Calculated properties

DFT (r2SCAN) gives the (012) surface of Hf2NiP [P21/m] (no spin) an E$_{surf}$ of 1.81 J/m².
Experiment gives CoSi2 (Fm-3m) a formation enthalpy of -99 kJ/mol (298 K). DFT (r2SCAN) gives fluorite-type cobalt disilicide a formation enthalpy of -0.40 eV per atom.
r2SCAN+rVV10 gives K$_{2}$ZnSe$_{2}$ [No. 72] a formation enthalpy of -1.23 eV per atom.
DFT (r2SCAN) predicts that Zr$_{2}$TiN [No. 194] (remark: the magnetic order is undecided) has a maximum local magnetic moment of 0.22 μ_B, a μ_0M_s of 0.00 T, an absolute DOS spin polarization at E$_{F}$ of 0.00 % and an energy by which FM order is favored over the best competing order of -1 meV per magnetic atom.
DFT (r2SCAN) gives Cu$_{3}$GeSe$_{4}$ [No. 121] a formation enthalpy of -0.31 eV per atom.
DFT-PBEsol gives the Sc$_{2}$N(0001) surface [No. 166] an E$_{surf}$ of 1.43 J/m².
hybrid DFT (HSE06) predicts that ZnMnF6 [Fm-3m] has a formation enthalpy of -2.46 eV per atom.
DFT (r2SCAN) gives the Ca$_{2}$RhSi$_{2}$(20$\bar{1}$) surface [No. 12] an E$_{surf}$ of 0.64 J/m².